DFT results

ScCuAs2 in P4/nmm by r²SCAN+rVV10 → E_f -0.81 eV per atom
Ba2GeS3F2 in Pnma by r2SCAN meta-GGA → E_f -2.45 eV per atom